Computed values

At the HSE06-D3(BJ)//r2SCAN+rVV10 with a CCSD(T) cluster correction level, the reaction O-MoCl4* + H2O + H2O → O-MoCl3(OH)* + HCl + H2O (co-reactant's ligand exchange; following O-H* + MoCl5 → O-MoCl4* + HCl; the grafted Mo is bonded to one O of the surface) on α-cristobalite SiO2(101) with 4.9 single silanols per nm² (1.63 nm² cell) (remark: r2SCAN+rVV10 missed its lab check on barriers; the saddle may be that of another motion) shows a ΔE‡ (from an intermediate) of 0.76 eV, an ETS − E(separated reactants) of -0.69 eV, a reverse barrier from an intermediate of 0.47 eV and an overall barrier height, largest energy difference between any state and a later, higher one, counting desorption of 1.54 eV.
According to HSE06-D3(BJ)//r2SCAN+rVV10, the reaction SnH3* → SnH* + H2(g) (elimination from an adsorbed fragment; the group's H leaves with one of its own H atoms) at two bonded surface atoms (Si-SnH3 and Si-H) on otherwise H-covered Si(110) (1.25 nm² cell) (remark: not checked against measurements; a higher saddle may lie on the way; the surface rearranged as it relaxed) has an activation energy barrier (Ea) of 1.41 eV and a reverse barrier from the adsorbed products of 0.99 eV.
According to optB88-vdW//r2SCAN+rVV10, the reaction Hf(NEtMe)4 → Hf(NEtMe)3* + NEtMe* (Hf(NEtMe)4 = tetrakis(ethylmethylamido)hafnium) on TiN(100) (clean surface) (surface cell area 1.16 nm²) (remark: r2SCAN+rVV10 missed its lab check on barriers; crowded by its periodic images) has a surface reaction barrier starting from the adsorbed state of 1.37 eV and an energy of the transition state with respect to the separated reactants of -1.31 eV.
At the ωB97M-V//r2SCAN+rVV10 level, the ligand transfer F* + Zn(CH3)2 → CH3* + ZnF(CH3), which hands CH3 to a top Hf atom (originally bonded to 5 F and 1 O) on am-HfO2 with 6.7 F per nm² of surface (1.19 nm² supercell) (remark: r2SCAN+rVV10 missed its lab check on barriers; a higher saddle may lie on the way; a lower path may exist; one patch of a glass that a learned potential made; the barrier may be largely the molecule's release from another site; the surface is metastable, as it has a lower form) shows an E(TS) − E(adsorbed state) of 1.20 eV, an ETS − E_separated reactants of 0.24 eV, a reverse barrier from the adsorbed products of 0.24 eV and a maximum energy climb along the path through desorption, from any state to a later one of 2.12 eV.
According to r2SCAN+rVV10, the etch step Cl2(g) → Cl (on 1 Mg) + Cl (on 1 O) (Cl2 breaking its Cl-Cl bond) on clean (100) facet of MgO (cell area 1.41 nm²) (remark: not checked against measurements; a lower path may exist) has an E_act (adsorbed reactants → TS) of 0.89 eV, an energy of the transition state with respect to the infinitely separated reactants of 0.15 eV and a reverse barrier of 0.20 eV.
At the r2SCAN+rVV10 level, the reaction GeH4(g) → GeH3* + H* (dissociative adsorption; GeH3 goes to the C atom and H to the Si atom) at the two atoms of one dimer (bare Si and bare C) on 2×1-reconstructed clean Si(001) (2.36 nm² supercell) (remark: this method missed its lab check on barriers) shows a barrier height referenced to the adsorbed state of 0.32 eV, an ETS − E(separated reactants) of -0.12 eV, a reverse barrier of 1.92 eV and an effective energy barrier (largest climb from any state to any later state on the path) of 0.32 eV.
According to optB88-vdW//r2SCAN+rVV10, the reaction N-H* + Ru(EtCp)(NC4H4) → N-Ru(NC4H4)* + EtCpH (Ru(EtCp)(NC4H4) = (ethylcyclopentadienyl)(pyrrolyl)ruthenium) on amorphous Si3N4, surface groups: 4.3 NH2/nm² + 4.3 NH/nm² (surface cell area 1.16 nm²) (remark: r2SCAN+rVV10 missed its lab check on barriers; its edge-sharing tetrahedra may be unusually reactive; one patch of a glass that a learned potential made; the slab has a lower form) has a surface reaction barrier starting from the adsorbed state of 1.87 eV and an energy of the transition state with respect to the separated reactants of 0.74 eV.
According to HSE06-D3(BJ)//r2SCAN+rVV10, the reaction Ga (adatom) + Si (top layer) → Ga (top layer) + Si (adatom) (an adatom's exchange into the top layer) on clean Si(001)-2×1, strained by +3.0% in its plane (2.51 nm² cell) (remark: not checked against measurements; a bare dimer is flat rather than buckled in some state; on this stretched face a flat dimer may be lower) has an activation energy barrier (Ea) of 1.50 eV and a reverse barrier of 1.47 eV.
According to rev-vdW-DF2//r2SCAN+rVV10, the reaction [C5H7O2]* + Mo(PhEt)2 → [C5H7O2]Mo(PhEt)* + PhEt (Mo(PhEt)2 = bis(ethylbenzene)molybdenum) at a full inhibitor layer of acetylacetone (enol) (bound by Hacac + OH* → C5H7O2* + H2O; 3.6 per nm²), less one molecule per cell, on amorphous Al2O3 surface with an OH density of 7.2 nm⁻² (surface cell area 1.11 nm²) (remark: not checked against measurements; a lower path may exist; crowded by its periodic images; from a constrained structure, not a true saddle; one patch of a glass that a learned potential made; the slab has a lower form) has a surface reaction barrier starting from the adsorbed state of 3.04 eV.
According to optB88-vdW//r2SCAN+rVV10, the reaction Ru(dmbd)(CO)3 → Ru(dmbd)(CO)2* + CO* (Ru(dmbd)(CO)3 = tricarbonyl(2,3-dimethylbutadiene)ruthenium) on clean Pt(111) surface (surface cell area 1.07 nm²) (remark: r2SCAN+rVV10 missed its lab check on barriers; its electronic state is in doubt; the adsorbed molecule has a nearly broken bond) has a surface reaction barrier starting from the adsorbed state of 0.17 eV.
At the optB88-vdW//r2SCAN+rVV10 level, the reaction acetone → C3H5O* + H* (by C-H scission) on clean W(110) surface (surface cell area 1.13 nm²) (remark: r2SCAN+rVV10 missed its lab check on barriers; the adsorbed molecule has a nearly broken bond) shows a surface reaction barrier starting from the adsorbed state of 0.58 eV.
According to HSE06-D3(BJ)//r2SCAN+rVV10, the reaction N2H4(g) → NH2* + NH2* (dissociative adsorption; NH2 goes to the Ga atom and NH2 to the N atom) at two top atoms that surface each other across a trough (bare Ga and bare N) on unpassivated clean GaN(10-10) surface (1.32 nm² supercell) (remark: r2SCAN+rVV10 missed its lab check on barriers) has a barrier height referenced to the adsorbed state of 2.80 eV, an ETS − E(separated reactants) of 0.70 eV and a reverse barrier of 2.29 eV.
According to r2SCAN+rVV10, the etch step SF6(g) → 3 F (each on 1 W) + SF3 (near the surface, with no covalent bond to it), where the SF3 is held as a cation (SF6 breaking its S-F bond) on bare WC(0001), ending in W (0.88 nm² supercell) (remark: not checked against measurements) has an E(TS) − E(adsorbed state) of 0.19 eV, an ETS − E_separated reactants of -0.10 eV, a reverse barrier of 3.49 eV and an overall activation barrier (maximum energy increase from any state to a subsequent one) of 0.19 eV.
According to rev-vdW-DF2//r2SCAN+rVV10, the reaction Cl* + H* → HCl(g) (recombinative desorption) at neighbouring atoms of two dimers in one row (Ge-Cl and Ge-H) on otherwise clean Ge(001)-2×1, strained by −3.0% in its plane (2.41 nm² cell) (remark: r2SCAN+rVV10 missed its lab check on barriers; a state with two lone dangling bonds may have a lower, spin-polarized form) has an activation energy barrier (Ea) of 1.07 eV, a reverse barrier from the adsorbed products of 0.01 eV and an overall barrier height, largest energy difference between any state and a later, higher one, counting desorption of 1.39 eV.
At the ωB97M-V//r2SCAN+rVV10 level, the reaction Si3H8(g) + H* → SiH3* + Si2H6(g) (exchange with a surface group; the molecule's Si atom gives one of its own H atoms to the leaving group, and takes the surface's) at a surface Si atom on H-covered Si(001)-2×1, with one Ge atom just under the site (2.36 nm² cell) (remark: not checked against measurements; a higher saddle may lie on the way; a lower path may exist) shows a barrier height referenced to the adsorbed state of 1.96 eV, an ETS − E(separated reactants) of 1.35 eV, a reverse barrier from the adsorbed products of 2.03 eV and an overall barrier height, largest energy difference between any state and a later, higher one, counting desorption of 1.96 eV.
At the optB88-vdW//r2SCAN+rVV10 level, the reaction C5H7O2* + H2O → Hacac + OH* at a full inhibitor layer of acetylacetone (enol) (bound by Hacac → C5H7O2* + ½ H2; 2.7 per nm²) on clean Cu(111) surface (surface cell area 1.48 nm²) (remark: r2SCAN+rVV10 missed its lab check on layers' densities and losses; from a constrained structure, not a true saddle; includes a rearrangement of the surface) shows a surface reaction barrier starting from the adsorbed state of 0.67 eV.
At the optB88-vdW//r2SCAN+rVV10 level, the reaction O-H* + Ru(tmm)(CO)3 → O-Ru(CO)3(tmm·H)* (Ru(tmm)(CO)3 = tricarbonyl(trimethylenemethane)ruthenium) on amorphous InGaZnO4 with 6.9 OH per nm² (1.16 nm² cell) (remark: r2SCAN+rVV10 missed its lab check on barriers; a lower path may exist; one patch of a glass that a learned potential made; the saddle may be that of another motion; the slab has a lower form) shows a surface reaction barrier starting from the adsorbed state of 1.10 eV and an energy of the transition state with respect to the separated reactants of 0.15 eV.
At the PBE0-D3(BJ) on r2SCAN+rVV10 geometries level, the reaction Si-O + H2O → Si-OH + H-O of one molecule with one Si-O bond in a-HfSiO4 (single typical site, bond length 1.61 Å, target Si coordination: 4 O, leaving O coordination: 1 Si and 2 Hf, angles to the bond at O: 96°, 159°) (remark: barely checked against measurements; a learned potential made the glass; other bonds change too; probably about 0.2 eV too low, to judge by coupled cluster on molecules; the search is unsure in glasses with a metal; includes the molecule's move from another atom, where it may react more easily; the attacked bond doesn't fully break) shows an energy barrier relative to the most stable pre-reaction complex at the bond of 1.11 eV.
At the RPBE//r2SCAN+rVV10 level, the reaction Br* + H* → HBr (ligand's removal by adsorbed hydrogen; following HBr → Br* + H*) on Ir(111) clean surface (1.02 nm² supercell) (remark: not checked against measurements) shows an activation energy barrier (Ea) of 1.21 eV, a reverse barrier from the adsorbed products of 0.03 eV and an overall barrier height, largest energy difference between any state and a later, higher one, counting desorption of 1.21 eV.
According to RPBE//r2SCAN+rVV10, the ligand transfer O* + Hacac → O-H* + acac*, which hands acac to a top Ti atom (originally bonded to 5 O) on bare rutile TiO2(110) (1.15 nm² cell) (remark: not checked against measurements; sensitive to the slab's thickness) has an E(TS) − E(adsorbed state) of 0.36 eV, an ETS − E_separated reactants of 0.52 eV, a reverse barrier of 0.77 eV and an overall activation barrier (maximum energy increase from any state to a subsequent one) of 0.52 eV.